At the PET-OMat-S (machine-learned potential) level, cubic Mg4MnN4 in P-43m, cubic shows a formation energy of -0.14 eV per atom.
According to LDA, orthorhombic LiMoPO5 in Pnma, orthorhombic (ε_biax = -0.5% in the (100) plane) has a longest distance from Mo to its first shell of neighbours of 2.091 Å and a strain normal to the (100) plane of 0.177 %.
At the LDA level, rhombohedral CrSnTe3 in R-3, rhombohedral shows a largest spin moment on one atom of 2.807 μB.
At the r2SCAN level, trigonal Hf2TiO6 in P-3m1, trigonal shows a computed band gap of 2.27 eV.